First-principles data

According to SOGGA11, Nb2ZrCr (Cmmm, orthorhombic) has a mean density of states in a window of roughly ±0.4 eV centred on EF of 1.180 states/eV per atom. According to MS-B86bl, a Zn atom occupying an Al lattice site in FePdAl2 (P4/mmm, tetragonal) (sublattice concentration 1/16) (remark: doubtful: it includes the strain energy of another functional's geometry) has an energy of substitution of 1.20 eV. According to GGA-PBEsol, the (001) AuCu2 surface (I41/amd, tetragonal) (film thickness 17.2 Å) has an E_vac − EF of 4.96 eV. According to r²SCAN+rVV10, the (010) V4Cr3 surface (Cm, monoclinic) (film thickness 4.3 Å) has a mean density of states in a window of roughly ±0.2 eV centred on EF of 1.139 states/eV per atom. According to r²SCAN+D3(BJ), a S atom occupying a P lattice site in HgP2 (P-3m1, trigonal) (sublattice concentration 1/18) has an a-axis lattice constant of 3.261 Å, a c-axis lattice parameter of 7.343 Å, a mean distance between the dopant and its 3 nearest neighbours of 2.273 Å and a volume change per atom of -1.160 %. At the r²SCAN level, a neutral Zr-site vacancy (15-fold site) in Zr10FeSb5 (C2, monoclinic) (32-atom supercell, elemental reference states) shows a formation energy E_f of 2.27 eV. At the HSE level, a neutral Pt vacancy (next to 4 Fe, 6 Ni and 2 Pt) in Fe2Pt3Ni3 (F222) (32-atom cell) shows a highest spin magnetic moment among all atomic sites of 3.659 Bohr magnetons. At the r²SCAN+D3(BJ) level, SbP3S6 (Pmc21, orthorhombic) (remark: doubtful: the cell and its end members may not have kept one structure) shows an enthalpy of mixing ΔH_mix from the Pnma end members Sb2S3 and P2S3 of 30.96 meV/atom. At the r²SCAN+rVV10 level, a neutral W vacancy (site 2 of 3) in WSe2 (P-6m2) (36-atom cell) (remark: doubtful: the moment doesn't fit the electron count, so bands are partly filled on this k-mesh) shows a theoretical occupied-unoccupied gap of 0.000 eV. At the WC level, AuIn2 (Fm-3m, cubic) (remark: doubtful) shows a mean density of states in a window of roughly ±0.4 eV centred on EF of 0.315 states/eV per atom. According to HSE, Ca3TlN (Pm-3m, cubic) has a mean density of states in a window of roughly ±0.4 eV centred on EF of 0.547 states/eV per atom. At the GGA-PBEsol level, Rb2PdSe2 (Immm, orthorhombic) shows a shear modulus (VRH average) of 14.10 GPa, a polycrystalline Young's modulus (Hill) of 36.52 GPa, a Poisson's ratio (Hill) of 0.295, a polycrystalline longitudinal sound velocity of 3.099 km/s, a transverse sound velocity vt of the polycrystalline aggregate of 1.671 km/s and a Debye temperature derived from elastic moduli of 181.5 K. At the r²SCAN level, Na2Ge2BiSbTe6 (Cm, monoclinic) shows a theoretical band gap of 1.09 eV. According to GGA-PBEsol, the (010) CsK2Br3 surface (Immm, orthorhombic) (film thickness 10.3 Å) has a surface energy per unit area of 0.09 J m-2. At the GGA-PBEsol level, the (110) Sc5IrNi4 surface (P4/mmm, tetragonal) (film thickness 4.4 Å) shows a theoretical band gap of 0.00 eV. At the HSE level, an Ag atom occupying an Au lattice site in La3Au3Sb4 (I-43d, cubic) (sublattice concentration 1/12) (remark: doubtful: it includes the strain energy of another functional's geometry) shows an energy of substitution of 0.58 eV.